Computed values

TiAgSi2 (space group P4/nmm) by GGA-PBE => density of states within about 0.2 eV of the Fermi level 0.445 states/eV per atom
Zn2SbBr (space group P3m1), on the lattice of Zn2AsBr by LAK => density of states within about 0.2 eV of the Fermi level 0.145 states/eV per atom
B2 NiAl, +1.6% biaxial strain in the (111) plane by GGA-PBE => density of states within about 0.2 eV of the Fermi level 0.425 states/eV per atom, mean Fermi velocity 7.180 10⁵ m/s, energy relative to the unstrained cell 6.628 meV/atom, mean in-plane stress, positive in tension 5.343 GPa
trigonal BaSi2 (space group P-3m1) by WC => density of states within about 0.2 eV of the Fermi level 0.369 states/eV per atom
CoZrH3 (space group Cmcm), spins ferromagnetic by vdW-DF2 => density of states within about 0.2 eV of the Fermi level 0.330 states/eV per atom, spin polarisation near the Fermi level -9.04 %
B27 TiSi, +3.6% biaxial strain in the (001) plane by GGA-PBE (remark: doubtful) => density of states within about 0.2 eV of the Fermi level 0.331 states/eV per atom
Ti (space group Fm-3m) by r²SCAN => density of states within about 0.2 eV of the Fermi level 1.555 states/eV per atom, mean Fermi velocity 3.498 10⁵ m/s
TaWCSi (space group R3m) by GGA-PBE => density of states within about 0.2 eV of the Fermi level 0.721 states/eV per atom, mean Fermi velocity 4.143 10⁵ m/s